Computed values

Compound; System; Method; Density of states N(E) averaged over approximately E_F ± 0.2 eV [states/eV per atom]; Degree of spin polarisation around E_F [%]; Highest spin magnetic moment among all atomic sites [μB]
Ti4SiBi2; film, in (101) orientation,, ~9 Å thick, indexed on the ordered crystal's axes, outermost Ti replaced by Sc; DFT-PBEsol; 1.141; -4.59; 0.424